With hybrid DFT (HSE06), we obtain for CuZnGeO4 (P2_1/c) a calculated bandgap of 3.81 eV.
With hybrid DFT (HSE06), we obtain for BiInO4 (bismuth indium oxide) (P2/c) a calculated smallest direct gap of 1.11 eV.
Calculations on the (0001) surface of ZnTa3S6 (P6322) (slab: large) with RPBE yield an E_ads(H) from RPBE of -0.68 eV, an energy of adsorption of OH (GGA-RPBE) of -0.62 eV and a difference in adsorption energy (H minus OH) calculated with the RPBE functional of -0.05 eV.
Calculations on the (110) surface of Lu2O2(CO3) (Cmcm) with DFT (r2SCAN) yield a VBM depth below vacuum of 6.86 eV.